DFT results

Crystal  System  Method  Remark  ΔG of the product complex vs. separated reactants (25 °C) [kJ/mol]
aqueous-phase scission of the Si-N linkage of the cluster SiH(OH)₂-NHSiH₃ (model for Si3N4) by HO₂⁻, keeping the anion's O-O bond unbroken  3 further explicit waters, etchant at 1 mol/L, associative path  ωB97M-V/C-PCM//B3LYP-D4  this method missed its lab check  -30.8
Sn–O bond breaking mediated by two HF in the SnO₂ model compound Sn(OH)₃-OSn(OH)₃ in water  3 further explicit waters, etchant at 1 mol/L, its parts already together, a path on which the metal first binds the new group  ωB97M-V/SMD//B3LYP-D4  this method missed its lab check; includes the metal's uptake of water; the metal may hold too few waters; forms with a further bridge, which can be much lower, were left out  -135.2